Computed values

triclinic AgBrF$_{5}$ in P$\bar{1}$ by r²SCAN+rVV10 -> electron DOS mass m$_{de}$ 7.7 m_e, effective conduction band density of states (300 K) 5.4e+20 per cm³, energy separation to the next conduction band of the same spin 0.02 eV, valence-band hole effective mass 1.9 m_e, DOS effective mass m*$_{DOS}$ (holes) 7.2 m_e, effective valence band density of states (300 K) 4.9e+20 per cm³